{"formula": "Mn4LiCo7Si4", "sg": "Fd-3m", "case": "far pair", "xc": "HSE06", "remark": "doubtful: it includes the strain energy of another functional's geometry", "interaction energy of the pair (negative for attraction) [eV]": -0.145}
{"formula": "Na3LuCl6", "sg": "R-3", "xc": "HSE06", "calculated smallest direct gap [eV]": 6.873}
{"formula": "Pt4Mg5Ga", "sg": "C2/m", "xc": "HSE06", "density of states within about 0.4 eV of the Fermi level [states/eV per atom]": 0.354, "energy of mixing from Pt2Mg3 and Pt2Ga3 in the P-3m1 structure [meV/atom]": -9.354}
{"formula": "Mn5Fe5Ga2", "sg": "C2/m", "xc": "PBEsol", "remark": "doubtful", "density of states within about 0.4 eV of the Fermi level [states/eV per atom]": 0.944, "spin polarisation near the Fermi level [%]": 4.09, "shear modulus (Hill average) [GPa]": 114.3, "Young's modulus (Hill average) [GPa]": 287.3, "largest spin moment on one atom [μB]": 1.840, "Poisson's ratio (Hill average)": 0.257}
{"formula": "Ba2Sr2ZnHgBi4", "sg": "Cm", "xc": "PET-OMat-S+D3(BJ) (machine-learned potential)", "formation energy [eV/atom]": -0.70}
{"formula": "ordered Hf0.5Ti0.5N", "sg": "P6_3/mmc", "case": "neutral nitrogen interstitial (N_i), 32-atom cell, from the pure elements", "xc": "rev-vdW-DF2", "remark": "doubtful: it includes the strain energy of another functional's geometry", "formation energy [eV]": 3.49}
{"formula": "BaTa2O6", "sg": "C2/m", "xc": "LDA", "electron effective mass [m_e]": 1.02}
{"formula": "Ta2Mo9", "sg": "P-1", "case": "(001) surface, 13.6 Å film", "xc": "PBEsol", "work function [eV]": 3.84}
{"formula": "Al2B5N7", "sg": "C2", "xc": "HSE06", "formation energy [eV/atom]": -1.09}
{"formula": "ScPtGe", "sg": "Pnma", "case": "neutral platinum interstitial (Pt_i), 24-atom cell, from the pure elements", "xc": "r2SCAN+SOC", "remark": "doubtful: it includes the strain energy of another functional's geometry", "formation energy [eV]": 1.71}
{"formula": "CsBr", "sg": "P6_3/mmc", "case": "(10-10) face, 12.9 Å film", "xc": "r2SCAN", "electron affinity [eV]": 0.47}
{"formula": "MoNiB2", "sg": "P21/m", "case": "(010) surface, 9.1 Å film", "xc": "PBEsol", "surface energy [J/m2]": 3.45}
{"formula": "LaMn2GeSi", "sg": "I4mm", "xc": "PBEsol", "remark": "without LO-TO splitting", "highest zone-center phonon [cm-1]": 380}
{"formula": "Chevrel-phase NaMo6Se8", "case": "selenium-site sulfur (SSe) (next to 4 Mo), 1 in 16", "xc": "HSEsol", "density of states within about 0.4 eV of the Fermi level [states/eV per atom]": 0.348}
{"formula": "GdNi7O12", "sg": "Im-3", "case": "Zn substituting for Ni (6-fold site), 1 in 14", "xc": "PBEsol", "lattice constant a [Å]": 7.134, "mean distance from the doped site to its 6 nearest neighbours [Å]": 2.003, "change in volume per atom [%]": 1.218}
{"formula": "LaScSe2", "sg": "R-3m", "case": "(11-20) face, 11.9 Å film", "xc": "mTASK", "work function [eV]": 1.54}
{"formula": "1T-VS2", "sg": "P-3m1", "case": "Fe substituting for V, 25% Fe", "xc": "PBEsol+SOC", "density of states within about 0.4 eV of the Fermi level [states/eV per atom]": 0.507, "net spin moment of the cell [μB]": 0.015, "largest spin moment on one atom [μB]": 0.007}
{"formula": "ordered Cd0.25Zn0.75Te", "sg": "P-4m2", "case": "tellurium-site bismuth (BiTe) (next to 2 Cd and 2 Zn), 1 in 16", "xc": "HSE06", "calculated widest gap near the Fermi level [eV]": 1.216, "calculated gap between filled and empty levels [eV]": 0.000}
{"formula": "ordered SnSe1.5Te0.5", "sg": "Pm", "case": "neutral selenium-on-tellurium antisite (SeTe), 24-atom cell, from the pure elements", "xc": "rVV10", "remark": "doubtful: it relaxed to a cell whose proportions differ from the given one's by over 8%", "formation energy [eV]": -0.42}
{"formula": "Sr7CaSb2As2", "sg": "C2", "case": "middle pair", "xc": "r2SCAN+SOC", "density of states within about 0.4 eV of the Fermi level [states/eV per atom]": 0.457}
{"formula": "La3ZnAl3Si2", "sg": "P-62m", "case": "(10-10) surface, 18.7 Å film", "xc": "HSE06", "work function [eV]": 2.41}
{"formula": "La3PdGa3Ge2", "sg": "P-62m", "case": "(10-10) face, 18.8 Å film", "xc": "r2SCAN", "mean distance to the nearest neighbour [Å]": 2.792, "distance between the film's outermost nuclei [Å]": 17.68, "shortest distance between two atoms [Å]": 2.595}
{"formula": "TiCoAgAl", "sg": "P4mm", "case": "(110) surface, 4.0 Å film", "xc": "r2SCAN", "surface energy [J/m2]": 1.58}
{"formula": "Hf4Ni7PdSn4", "sg": "P-43m", "xc": "PBEsol", "density of states within about 0.4 eV of the Fermi level [states/eV per atom]": 0.538, "shear modulus (Hill average) [GPa]": 52.42, "Young's modulus (Hill average) [GPa]": 142.6, "highest zone-centre vibration of the computed cell [cm⁻¹]": 202.0, "energy of mixing from HfPd2Sn and HfNi2Sn in the Fm-3m structure [meV/atom]": 11.46, "Poisson's ratio (Hill average)": 0.360}